Calculated properties

At the r2SCAN molecular dynamics level, one impact of a neutral 15 eV Ar atom on bare W(110) slab (perpendicular incidence, nominal impact point 0.1 Å from the midpoint of the top layer's widest interatomic gap, incidence axis 1.57 and 1.73 Å from W atoms in that layer, T$_s$ = 0 K, depth zero at the host's topmost atom and increasing into the bulk) (remark: one trajectory, not a mean) shows a substrate kinetic energy E$_k$ at 52.1 fs of 3.73 eV, a substrate kinetic energy E$_k$ at 70.2 fs of 5.49 eV, a substrate kinetic energy E$_k$ at 82.6 fs of 3.78 eV, a substrate kinetic energy E$_k$ at 94.1 fs of 2.49 eV, a substrate kinetic energy E$_k$ at 105.5 fs of 2.26 eV and a substrate kinetic energy E$_k$ at 150.3 fs of 2.30 eV.
According to r2SCAN molecular dynamics, one impact of a neutral 6.8 eV Xe atom on bare Pt(111) slab (approach at 30° from perpendicular, extrapolated incoming path passing two first-layer Pt atoms at 0.92 and 1.86 Å, target temperature 0 K, depth increasing inward from the highest host atom) (remark: one trajectory, not a mean) has a substrate kinetic energy E$_k$ at 119.8 fs of 1.74 eV, a substrate kinetic energy E$_k$ at 161.8 fs of 1.84 eV, a substrate kinetic energy E$_k$ at 197.8 fs of 1.74 eV, a substrate kinetic energy E$_k$ at 233.8 fs of 1.23 eV, a substrate kinetic energy E$_k$ at 269.8 fs of 1.29 eV and a substrate kinetic energy E$_k$ at 305.8 fs of 1.63 eV.
At the r2SCAN molecular dynamics level, one impact of a neutral 35 eV Ar atom on F-terminated Si(100)-(2×1) (one F per dimer atom) (incident along the normal, on a line that passes 1.31 Å from Si 2.5 Å below the top and 0.63 Å from Si 3.9 Å below the top, slab at 0 K, depths below the host's highest atom, negative above it) (remark: one trajectory, not a mean) shows a substrate kinetic energy E$_k$ at 570.8 fs of 5.60 eV.
According to r2SCAN molecular dynamics, one impact of a neutral 35 eV Ar atom on bare monoclinic HfO2(-111) (incident along the normal, aimed at a point 0.1 Å from the middle of the widest gap between the top atoms, on a line that passes 0.30 Å from O 2.0 Å below the top and 1.78 Å from Hf 1.5 Å below the top, slab at 0 K, depths below the host's highest atom, negative above it) (remark: one trajectory, not a mean) has a substrate kinetic energy E$_k$ at 200.7 fs of 10.91 eV.
At the r2SCAN molecular dynamics level, one impact of a neutral 14 eV Ar atom on graphite(0001) (incident at 45° from the normal, on a line that passes 1.90 Å from C at the top and 1.47 Å from C at the top, slab at 0 K, depths below the host's highest atom, negative above it) (remark: one trajectory, not a mean) shows a substrate kinetic energy E$_k$ at 146.6 fs of 4.09 eV.
According to r2SCAN molecular dynamics, one impact of a neutral 25 eV Ar atom on bare Mo(110) slab (incidence along the surface normal, impact parameter 0.87 Å with respect to first-layer Mo and 0.84 Å with respect to Mo at 2.1 Å depth, surface temperature 0 K, depth counted downward from the top host atom) (remark: one trajectory, not a mean) has a substrate kinetic energy E$_k$ at 1.2 fs of 0.00 eV, a substrate kinetic energy E$_k$ at 7.1 fs of 0.00 eV, a substrate kinetic energy E$_k$ at 13 fs of 0.00 eV, a substrate kinetic energy E$_k$ at 19 fs of 0.00 eV, a substrate kinetic energy E$_k$ at 25.3 fs of 0.25 eV and a substrate kinetic energy E$_k$ at 30 fs of 2.95 eV.